DFT results

HSE06 run on Mn2CrSe3 [P63/mcm] finished: theoretical least direct gap = 1.13 eV
r2SCAN+U run on silver nickel fluoride (AgNiF3) [Pnma, orthorhombic] finished: theoretical least direct gap = 2.40 eV
HSE06 run on Co2GeMg4O8 [I4/mmm, tetragonal] finished: theoretical least direct gap = 4.45 eV, density = 4.63 g/cm³
r2SCAN+U run on strontium nickel tantalum oxide (Sr3NiTaO7) [Cmcm, orthorhombic] finished: theoretical least direct gap = 0.71 eV
r2SCAN+U run on FeMo2O7 [C2/c] finished: theoretical least direct gap = 1.75 eV
HSE06 run on thallium lanthanum niobium oxide (TlLa2NbO6) [C2/m, monoclinic] finished: theoretical least direct gap = 4.56 eV, density = 6.92 g/cm³, energy above competing phases = 10 meV/atom
HSE06 run on strontium lutetium platinum oxide (SrLu2PtO5) [P4/mbm, tetragonal] finished: theoretical least direct gap = 4.39 eV
HSE06+D3 run on OSeZr [P-3m1, trigonal] finished: theoretical least direct gap = 2.02 eV, density = 5.74 g/cm³
HSE06 run on lithium strontium aluminum arsenide (LiSrAlAs2) [P2/m, monoclinic] finished: theoretical least direct gap = 1.17 eV
r2SCAN+U run on barium iron aluminum oxide (BaFeAlO4) [P63, hexagonal] finished: theoretical least direct gap = 3.63 eV
r2SCANh run on rubidium niobate [R3m, rhombohedral] finished: theoretical least direct gap = 4.73 eV, density = 5.53 g/cm³, energy above competing phases = 34 meV/atom
HSE06 run on Ba2LaO6Sb [R-3, rhombohedral] finished: theoretical least direct gap = 5.90 eV
HSE06 run on Rb2LiVS4 [Fddd] finished: theoretical least direct gap = 2.58 eV
HSE06 run on sodium metasilicate [Cmc21, orthorhombic] finished: theoretical least direct gap = 6.09 eV
HSE06 run on Rb3Li2I5 [Imm2] finished: theoretical least direct gap = 4.64 eV
HSE06 run on LiNbO3-type lithium osmate finished: theoretical least direct gap = 2.00 eV, density = 8.35 g/cm³, energy above competing phases = -55 meV/atom